Computed values

## fluorinated α-phase Al2O3(0001) with 15.3 F per square nanometre, reaction Al(C2H5)* + F* + C2H6(g) → Al(C2H5)2* + HF(g) at a top Al atom (originally bonded to 3 O and 3 F), 1.37 nm^2 surface supercell
r2SCAN+rVV10 results
remark: not checked against measurements
reaction energy of the ligand uptake step: 3.58 eV

## monoclinic P21/c HfO2 co-doped with La (6.25%) and Nb (6.25%) on the cation sublattice, polar-phase (001) in-plane lattice, ε∥ = -2%, this phase in its lowest-energy epitaxial orientation, single quasirandom Hf28La2Nb2O64 supercell
HSE06 on r2SCAN+rVV10 geometries results
remark: not checked against measurements
theoretical bandgap energy (counting any defect levels): 4.5 eV

## bare Ru(0001) slab, tricarbonyl(trimethylenemethane)ruthenium adsorbed on a full inhibitor layer of butanal (bound by butanal → C4H7O* + ½ H2; 3.8 per nm²), less one molecule per cell,, simulation cell cross-section 1.57 nm²
transition-state theory on r2SCAN+rVV10 results
remark: not checked against measurements; with estimated vibrations
Arrhenius activation energy of molecular desorption at 250 °C: 0.53 eV
log10 of the pre-exponential factor for molecular desorption in s⁻¹ at 250 °C: 17.6
log10 k_des (k_des in s⁻¹) for desorption of the intact molecule at 150 °C: 11.2
log10 k_des (k_des in s⁻¹) for desorption of the intact molecule at 250 °C: 12.4

## ordered Ge0.25Si0.75 (space group P-4m2, No. 115), titanium dopant on a silicon site (Ti_{Si}), chemically ordered alloy, 2g lattice site, coordination shell of 2 Si and 2 Ge with mean radius 2.38 Å, atoms exchanged with the pure elemental phases
rev-vdW-DF2 with HSE06 band edges results
remark: not checked against measurements
defect formation enthalpy with the Fermi energy at midgap: 1.95 eV
lowest-formation-energy charge state at midgap: 0.00 e

## gaseous Si(tBu)Cl3, name: (tert-butyl)trichlorosilane
ωB97M-V//ωB97X-D3(BJ) results
C 2p weight in the hole orbital created by vertical ionization: 48 %
Cl 3p weight in the hole orbital created by vertical ionization: 24 %
H 1s weight in the hole orbital created by vertical ionization: 16 %
Si 3p weight in the hole orbital created by vertical ionization: 6 %
r.m.s. radius of the orbital that loses an electron on vertical ionisation: 2.1 angstrom

## Cu on Mo's site in free-standing monolayer 2H-MoS2
HSE06 results
remark: not checked against measurements
energy to form the neutral defect, taking Cu(fcc) and Mo(bcc) as reference states: 6.47 eV

## V adatom on a free-standing 1T-SnS2 monolayer with a nearest-neighbour S divacancy across the layer, one vacancy in the top and one in the bottom face, transition state for permeation through the layer
r2SCAN+rVV10 results
atom–sheet distance, measured from the sheet's mid-plane: 1.49 angstrom
atoms-in-molecules (AIM) charge on V: 1.07 e
Hirshfeld spin population of V, N↑ − N↓: 2.59 μB
N↑ − N↓: 3 μB
d_min(V–S): 2.31 angstrom
d_min(V–Sn): 2.75 angstrom

## diamond cubic Si (space group Fd-3m, No. 227), zinc interstitial (Zn_{i}), lowest formation energy configuration for each q
r²SCAN results
relaxation volume in charge state +2 with the Fermi level at the valence band maximum: 10.6 Å^3
V_rel (q = +2, EF = CBM): 4.9 Å^3
formation energy shift per percent of tensile biaxial (001) strain, q = +2, at EF = EV: -81 meV/%
slope of defect formation energy vs. tensile strain, uniaxial stress along [110], charge +2, Fermi level at the valence band edge: -38 meV/%

## gas-phase reaction SiMe3I → SiMe2I + Me
ωB97M(2)//PBE0-D3(BJ) results
enthalpy of bond dissociation at 298 K: 387.8 kJ mol⁻¹

## amorphous SiO2 with 4.1×10¹⁴ OH/cm², dicobalt hexacarbonyl tert-butylacetylene adsorbed, 1.45 nm² supercell, gas pressure 10 Pa
transition-state theory on ωB97M-V//r2SCAN+rVV10 results
remark: not checked against measurements; its electronic state is in doubt; one patch of a glass that a learned potential made; the slab has a lower form
log10 of the equilibrium fractional coverage of the molecular (non-dissociated) precursor state at 250 °C, ignoring its reactions: -5.4

## amorphous indium gallium oxide with an atomic In:Ga ratio of 1:5, Ga atom (bonded to 4 O and 1 H; to 5 O without the defect; 1.75 Å from the defect) at an O vacancy holding one H (charge +1; as H on metal; the missing O was bonded to 3 Ga; nearest metals Ga at 1.8 Å, Ga at 1.8 Å, Ga at 2.2 Å, Ga at 3.5 Å and Ga at 3.9 Å)
LAK on r2SCAN geometries results
remark: such values missed their lab check; a learned potential made the glass
nuclear quadrupole coupling constant C_Q of ⁷¹Ga: -23.5 MHz

## Mo(CH2CCH2)_ads → Mo_ads + CH2CCH2_ads on molybdenum (111)
r2SCAN+rVV10//rev-vdW-DF2 results
remark: the same calculation in rev-vdW-DF2 missed its lab check; the saddle has no imaginary mode on a rigid slab
ETS − EIS, with the adsorbed reactant as initial state: 0.82 eV